DFT results

Calculations on monoclinic CeNa$_{3}$Te$_{6}$Zr$_{2}$ (#12) with r2SCAN+rVV10 yield a Ce-projected spin moment magnitude from a calculation with spin-orbit coupling of 1.08 Bohr magnetons, a Zr-projected spin moment magnitude from a calculation with spin-orbit coupling of 0.54 Bohr magnetons and a total m$_{s}$ (with SOC) of 2.93 μB per formula unit.

Calculations on Pd5Bi (Cmme) with r²SCAN yield a R(450 nm) of 57 %, a R(550 nm) of 63 %, a R(633 nm) of 65 % and a R(650 nm) of 66 %.